HSE06 ΔSCF run on SiO2-on-silicon system with (111) substrate orientation, O atom (bonded to 2 Si at 1.62 to 1.67 Å with an angle of 137°; 3.2 Å from the defect's centre; 0.8 Å into the amorphous SiO2 from the interface) at interstitial H (charge -1; 2.4 Å into the amorphous SiO2 from the interface) in a stack (remark: atoms' shifts narrowly missed their lab check; one small model of the interface; a bond of the stack has broken) finished: O 1s binding energy shift relative to the average inside the defect-free amorphous SiO2 = -1.47 eV
r2SCAN ΔSCF on HSE06 geometries run on bilayer of a-Al2O3 on top of a-In3GaZn2O8, O atom (bonded to 3 Al at 1.76 to 1.90 Å; 3.4 Å from the defect's centre; 3.4 Å into the amorphous Al2O3 from the interface) at an O vacancy (charge 0; 2.1 Å into the amorphous Al2O3 from the interface) in a stack (remark: atoms' shifts narrowly missed their lab check; one small model of the interface) finished: O 1s binding energy shift relative to the average inside the defect-free amorphous Al2O3 = -0.60 eV
HSE06 ΔSCF on HSE06+D3(BJ) geometries run on 1L WSe2 covered by amorphous HfO2, O atom (bonded to 4 Hf at 2.10 to 2.40 Å; 2.5 Å from the defect's centre; 3.1 Å into the amorphous HfO2 from the interface) at an O vacancy (charge 0; 4.2 Å into the amorphous HfO2 from the interface) in a stack (remark: atoms' shifts narrowly missed their lab check; one small model of the interface) finished: O 1s binding energy shift relative to the average inside the defect-free amorphous HfO2 = -0.41 eV
HSE06 ΔSCF on r2SCAN+rVV10 geometries run on hydroxylated monoclinic ZrO2(-111), with 4.5 bridging OH per nm², O atom (bonded to C, and to Zr of the surface) of intact adsorbed dicobalt hexacarbonyl tert-butylacetylene, coverage 0.75 per nm² (remark: not checked against measurements; at best metastable, as a reacted form is lower; less sure, as electrons probably drifted into a level that the hole pulls down) finished: core-level O 1s binding-energy shift (relative to O bonded to C in gaseous CCTBA) = -0.70 eV
PBEsol ΔSCF on r2SCAN+rVV10 geometries run on H–Si(100)(2×1) with one Si–H bond per dimer atom, O atom (in NO; bonded to N) of reacted NO (inserted into a surface Si-Si bond), coverage 0.85 × 10¹⁴ cm⁻² (remark: not checked against measurements; other products may be lower; less sure, as electrons probably drifted into a level that the hole pulls down; about the mean of a spin-split line) finished: O 1s binding energy shift relative to O bonded to 2 H in gas-phase H2O = -5.07 eV
HSE06 ΔSCF run on Si4O5N2-on-silicon system with (001) substrate orientation, O atom (bonded to 2 Si at 1.61 to 1.68 Å with an angle of 119°; 3.2 Å from the defect's centre; 0.6 Å into the Si from the interface) at a Si dangling bond (backed by three Si, a model of the Pb1 centre) with P in place of the Si (charge 0; 0.9 Å into the Si from the interface) in a stack (remark: atoms' shifts narrowly missed their lab check; one small model of the interface; includes this model's interface dipole) finished: O 1s binding energy shift relative to the average inside the defect-free amorphous Si4O5N2 = -1.32 eV
HSE06 ΔSCF run on HfO2/SiO2 bilayer on (001) silicon, O atom (bonded to 4 Hf at 2.09 to 2.51 Å; 4.2 Å from the defect's centre; 3.6 Å into the amorphous HfO2 from the SiO2/HfO2 interface nearest the channel's upper face) at an O vacancy (charge +2; 4.5 Å into the amorphous HfO2 from the SiO2/HfO2 interface nearest the channel's upper face) in a stack (remark: atoms' shifts narrowly missed their lab check; one small model of the interface; includes a wider rearrangement of the stack; a final state kept from drawing electrons into an empty level) finished: O 1s core-level shift relative to the same atom in the defect-free structure = 0.79 eV
HSE06 ΔSCF on r2SCAN geometries run on A-lanthanum(III) oxide, complex of H at an interstitial site and H at an interstitial site, charge 0, atom: O with 4 La at 2.33 to 2.46 Å, 2.4 Å from the defect (remark: such values missed their lab check) finished: O 1s core-level shift relative to the same site in the perfect crystal = -0.06 eV, O 1s XPS chemical shift vs. the mean of all oxygen sites in the defect-free crystal = 0.07 eV
r2SCAN ΔSCF on r2SCAN+rVV10 geometries run on (101) face of alpha-cristobalite SiO2 carrying 4.9 hydroxyls per square nanometre as single silanols, O atom (in Cl2HO3Si; bonded to H and O; accepting an H bond from O, donating an H bond to O) of the adsorbed product of the step O-SiHCl2* + O3 → O-SiCl2(OOOH)* (earlier: SiHCl3 binds at O-H and loses Cl as HCl), coverage 0.61 × 10¹⁴ cm⁻² (remark: not checked against measurements; the product may have lower forms; less sure, as electrons probably drifted into a level that the hole pulls down) finished: O 1s binding energy shift relative to O bonded to O in gas-phase O3 = -2.02 eV, O 1s binding-energy shift due to final-state effects (relative to O bonded to O in O3 gas) = -1.20 eV
LAK ΔSCF on r2SCAN geometries run on a-InGaZnO (In:Ga:Zn = 2:3:1), O atom (neighbours Ga at 1.84 Å (which has 5 O), Ga at 1.87 Å (4 O)), quenched sample no. 5, free of defects (remark: not checked against measurements; a learned potential made the glass) finished: O 1s core-level binding energy shift relative to the O average in the defect-free film = -0.28 eV
LAK ΔSCF on r2SCAN geometries run on InGaZnO4 (amorphous, low density, 5.24 g/cm³), O atom (neighbours Zn at 2.01 Å (which has 4 O), In at 2.09 Å (5 O), In at 2.14 Å (6 O), Zn at 2.16 Å (3 O); 2.92 Å from the defect) at an O vacancy with one H 2.8 Å away (charge -1; as H on metal; the missing O was bonded to 2 Ga and 2 Zn; the metals nearest to the vacant site are Ga at 1.5 Å, Ga at 1.6 Å, Zn at 2.5 Å, Zn at 2.8 Å and Ga at 3.6 Å) (remark: not checked against measurements; a learned potential made the glass; metals trap two of the electrons, and in HSE06 such forms are almost never as stable as charge +1; without the cell's charged background, about 0.2 eV higher per unit of positive charge) finished: O 1s core-level binding energy shift relative to the O average in the defect-free film = -0.52 eV
LAK ΔSCF on r2SCAN geometries run on a-InGaZnO (In:Ga:Zn = 2:1:1), O atom (neighbours Zn at 2.03 Å (which has 5 O), In at 2.08 Å (6 O), Zn at 2.08 Å (4 O), In at 2.10 Å (4 O); 3.17 Å from the defect) at an O vacancy holding one H (charge -1; as H on metal; the missing O was bonded to 1 In, 1 Ga and 1 Zn; nearest metals Ga at 1.5 Å, In at 1.9 Å, Zn at 2.4 Å, Ga at 3.4 Å and Ga at 3.6 Å) (remark: not checked against measurements; a learned potential made the glass; it may ionize in a larger cell; metals trap two of the electrons, and in HSE06 such forms are almost never as stable as charge +1; without the cell's charged background, about 0.2 eV higher per unit of positive charge) finished: O 1s core-level binding energy shift relative to the O average in the defect-free film = 0.15 eV
HSE06 ΔSCF on r2SCAN geometries run on monoclinic gallia, complex of Zn incorporated on the Ga sublattice and C incorporated on the O sublattice, charge +3, on the O site with 3 Ga at 1.84 to 1.94 Å and the Ga site with 4 O at 1.84 to 1.87 Å, atom: O with 1 C at 1.29 Å and 1 Ga at 2.12 Å, 1.3 Å from the defect (remark: such values missed their lab check) finished: O 1s core-level shift relative to the same site in the perfect crystal = 2.77 eV, O 1s XPS chemical shift vs. the mean of all oxygen sites in the defect-free crystal = 2.87 eV
r2SCAN ΔSCF on r2SCAN+rVV10 geometries run on bare amorphous HfO2, O atom (bonded to H and C, and to Hf of the surface; donating an H bond to O) of intact adsorbed MeOH, coverage 0.84 per nm² (remark: not checked against measurements; one small patch, and a learned potential made the glass; at best metastable, as a reacted form is lower) finished: O 1s core-level shift relative to O bonded to H and C in gas-phase methanol = -0.22 eV, initial-state part of the O 1s shift (relative to O bonded to H and C in gaseous MeOH) = 1.99 eV, final-state (screening) part of the O 1s shift (relative to O bonded to H and C in gaseous MeOH) = -2.21 eV
r2SCAN ΔSCF run on amorphous In-Ga-Zn oxide (In:Ga:Zn = 3:2:1), O atom (neighbours Ga at 1.90 Å (which has 5 O), Zn at 1.93 Å (4 O), Zn at 1.97 Å (5 O), In at 2.64 Å (5 O); 2.66 Å from the defect) at an O vacancy (charge +2; the missing O was bonded to 2 In, 1 Ga and 1 Zn; nearest metals In at 2.4 Å, In at 2.5 Å, Ga at 2.6 Å, Zn at 2.9 Å and Zn at 3.0 Å) (remark: not checked against measurements; a learned potential made the glass; without the cell's charged background, about 0.2 eV higher per unit of positive charge) finished: O 1s core-level binding energy shift relative to the O average in the defect-free film = 0.13 eV
HSE06 ΔSCF on r2SCAN geometries run on amorphous Ga-Zn mixed oxide with a molar Ga-to-Zn ratio of 1:1, O atom (neighbours Zn at 1.93 Å (which has 4 O), Ga at 1.94 Å (4 O), Ga at 1.96 Å (5 O); 3.5 Å from the defect) at interstitial H (charge -1; as H on metal; nearest metals Ga at 1.5 Å, Zn at 2.1 Å, Ga at 2.7 Å, Zn at 2.9 Å and Ga at 3.1 Å) (remark: not checked against measurements; a learned potential made the glass; usually not the lowest form at this charge; without the cell's charged background, about 0.2 eV higher per unit of positive charge) finished: O 1s core-level binding energy shift relative to the O average in the defect-free film = -0.71 eV
LAK ΔSCF on r2SCAN geometries run on amorphous Ga-Zn oxide (Ga:Zn = 1:2), O atom (neighbours Ga at 1.86 Å (which has 4 O), Zn at 2.02 Å (3 O), Zn at 2.03 Å (5 O), Zn at 2.15 Å (4 O); 2.67 Å from the defect) at an O vacancy (charge 0; the missing O was bonded to 1 Ga and 3 Zn; nearest metals Zn at 1.5 Å, Ga at 1.7 Å, Zn at 2.2 Å, Zn at 2.2 Å and Zn at 3.3 Å) (remark: not checked against measurements; a learned potential made the glass) finished: O 1s core-level binding energy shift relative to the O average in the defect-free film = -0.35 eV
HSE06 ΔSCF run on HfO2 on GaN(0001), O atom (bonded to 2 Hf at 1.90 to 1.94 Å with an angle of 142°; 0.8 Å from the defect's centre; 2.4 Å into the amorphous HfO2 from the interface at the Ga face (0001) of GaN) at an O vacancy (charge 0; 2.5 Å into the amorphous HfO2 from the interface at the Ga face (0001) of GaN) in a stack (remark: atoms' shifts narrowly missed their lab check; one small model of the interface; atoms move off their sites) finished: O 1s core-level shift relative to the same atom in the defect-free structure = -1.02 eV
HSE06 ΔSCF on r2SCAN geometries run on amorphous In-Zn mixed oxide with a molar In-to-Zn ratio of 5:1, O atom (neighbours In at 2.07 Å (which has 5 O), In at 2.09 Å (5 O), In at 2.12 Å (5 O)), quenched sample no. 7, free of defects (remark: not checked against measurements; a learned potential made the glass) finished: O 1s core-level binding energy shift relative to the O average in the defect-free film = 0.17 eV
LAK ΔSCF on r2SCAN geometries run on amorphous In-Ga-Zn oxide (In:Ga:Zn = 1:4:1), O atom (neighbours Ga at 1.86 Å (which has 4 O), Ga at 1.96 Å (3 O), In at 2.14 Å (6 O); 2.28 Å from the defect) at an O vacancy (charge 0; the missing O was bonded to 3 Ga; nearest metals Ga at 1.2 Å, Ga at 1.7 Å, Ga at 3.0 Å, Zn at 3.1 Å and Ga at 3.5 Å) (remark: not checked against measurements; a learned potential made the glass) finished: O 1s core-level binding energy shift relative to the O average in the defect-free film = 0.15 eV
HSE06 ΔSCF on r2SCAN geometries run on a-InGaZnO (In:Ga:Zn = 3:1:1), O atom (neighbours Ga at 1.80 Å (which has 4 O), Ga at 1.82 Å (3 O); 3.84 Å from the defect) at an O vacancy holding one H (charge -1; as H on metal; the missing O was bonded to 2 In, 1 Ga and 1 Zn; nearest metals Zn at 2.0 Å, Ga at 2.1 Å, In at 2.3 Å, In at 2.5 Å and In at 3.2 Å) (remark: not checked against measurements; a learned potential made the glass; it may ionize in a larger cell; metals trap two of the electrons, and in HSE06 such forms are almost never as stable as charge +1; without the cell's charged background, about 0.2 eV higher per unit of positive charge) finished: O 1s core-level binding energy shift relative to the O average in the defect-free film = -0.95 eV
PBEsol ΔSCF on r2SCAN geometries run on W(001)/o-Hf0.5Zr0.5O2/W(001) capacitor with an excess of 6.0 O/nm², O atom (bonded to 3 W at 2.08 to 2.29 Å and 1 Zr at 2.22 Å; 1.4 Å from the defect's centre; 0.3 Å outside the electrode's outer plane that the polarization points towards) at a W vacancy (in the electrode's outer plane that the polarization points towards) in a stack (remark: atoms' shifts narrowly missed their lab check; one small model of the interface; the stack has a lower, rebuilt form; includes a wider rearrangement of the stack; atoms move off their sites; the shift's zero is unsure by a few tenths of an eV) finished: O 1s CLS referenced to the mean line 3 to 5.5 Å from the electrode in the orthorhombic Hf0.5Zr0.5O2 without the defect = -0.18 eV, initial-state part of the O 1s shift (relative to the mean line 3 to 5.5 Å from the metal in the orthorhombic Hf0.5Zr0.5O2 without the defect) = 0.78 eV, final-state (screening) part of the O 1s shift (relative to the mean line 3 to 5.5 Å from the metal in the orthorhombic Hf0.5Zr0.5O2 without the defect) = -0.96 eV
LAK ΔSCF on r2SCAN geometries run on amorphous Ga-Zn mixed oxide with a molar Ga-to-Zn ratio of 2:1, O atom (neighbours Ga at 1.83 Å (which has 4 O), Ga at 1.85 Å (4 O), Zn at 1.97 Å (4 O); 3.06 Å from the defect) at an O vacancy (charge +2; the missing O was bonded to 3 Ga; nearest metals Ga at 2.7 Å, Ga at 2.7 Å, Ga at 3.3 Å, Zn at 3.3 Å and Ga at 3.3 Å) (remark: not checked against measurements; a learned potential made the glass; without the cell's charged background, about 0.2 eV higher per unit of positive charge) finished: O 1s core-level binding energy shift relative to the O average in the defect-free film = 0.46 eV
HSE06 ΔSCF run on a-Al2O3/(-201) β-Ga2O3 heterostructure, O atom (bonded to 1 Al at 1.99 Å and 3 Ga at 2.02 to 2.06 Å; 2.6 Å from the defect's centre; 1.2 Å into the β-Ga2O3 from the interface) at an O vacancy (charge 0; 3.1 Å into the β-Ga2O3 from the interface) in a stack (remark: atoms' shifts narrowly missed their lab check; one small model of the interface; the glass has partly ordered) finished: O 1s core-level shift relative to the same atom in the defect-free structure = 0.15 eV
HSE06 ΔSCF on r2SCAN+rVV10 geometries run on α-Al2O3 (0001) (hydroxylated, bridging OH: 15.3 nm⁻²), O atom (in a molecule with no bond to the surface; bonded to C; accepting 2 H bonds from O) of intact adsorbed tBuCOOH, coverage 0.73 × 10¹⁴ cm⁻² (remark: not checked against measurements) finished: core-level O 1s binding-energy shift (relative to O bonded to C in gaseous tBuCOOH) = -1.49 eV
HSE06 ΔSCF on r2SCAN geometries run on amorphous In-Zn mixed oxide with a molar In-to-Zn ratio of 2:1, O atom (of those within 4 Å) whose 1s level changes most at an O vacancy holding one H (charge -1; with two electrons trapped on metals) (remark: not checked against measurements; a learned potential made the glass; without the cell's charged background, about 0.2 eV higher per unit of positive charge; most sites may ionize in a larger cell; some sites aren't minima in HSE06; some sites include a lasting rearrangement of the glass; most sites are probably less stable than at charge +1) finished: average O 1s binding energy shift of the 5 O atoms coordinated by 4 In, with respect to the O average in the defect-free film = 0.00 eV
LAK ΔSCF on r2SCAN geometries run on amorphous In-Ga mixed oxide with a molar In-to-Ga ratio of 1:1, O atom (neighbours Ga at 1.86 Å (which has 4 O), Ga at 1.95 Å (4 O), In at 2.06 Å (6 O); 2.61 Å from the defect) at an O vacancy holding two H (charge 0; as two H on metals; the missing O was bonded to 2 In and 1 Ga; nearest metals Ga at 1.7 Å, In at 2.2 Å, In at 2.2 Å, In at 3.6 Å and Ga at 3.7 Å) (remark: not checked against measurements; a learned potential made the glass) finished: O 1s core-level binding energy shift relative to the O average in the defect-free film = -0.28 eV
PBEsol ΔSCF on r2SCAN+rVV10 geometries run on bare cubic TaN(100), distorted, O atom (bonded to C, and to Ta of the surface; one of 4 alike) of intact adsorbed dicobalt hexacarbonyl tert-butylacetylene, coverage 0.65 per nm² (remark: not checked against measurements; the thin slab distorts; the surface is metastable, as it has a lower form; a lower magnetic state wasn't used; partly dissociated, with a bond stretched by over 18%; the slab is probably too thin, so it may be 0.4 eV off) finished: ΔE_B(O 1s) + Φ(adsorbate-free surface), relative to gaseous Co2(CO)6(HC≡CtBu), O bonded to C = -3.97 eV
HSE06 ΔSCF run on bilayer of a-Al2O3 on top of a-InGaZn4O7, O atom (bonded to 1 H at 0.97 Å, 3 Zn at 2.07 to 2.27 Å and 1 In at 2.39 Å; bonded to the added H; 7.0 Å into the amorphous InGaZn4O7 from the interface) at N on O's site with added H (charge +5; spin moment 1 μB; 6.7 Å into the amorphous InGaZn4O7 from the interface) in a stack (remark: atoms' shifts narrowly missed their lab check; one small model of the interface; the mean of any spin-split line; includes a wider rearrangement of the stack; an unsure alignment; atoms move off their sites) finished: O 1s core-level shift relative to the same atom in the defect-free structure = 2.82 eV